DFT results

r²SCAN run on monoclinic BiHf5N4 (C2/m, no. 12), using the ScHf5N4 cell parameters finished: average nearest-neighbor distance ⟨dNN⟩ = 2.092 Å, mean distance d_avg of the 6 nearest atoms from the Bi site = 2.585 Å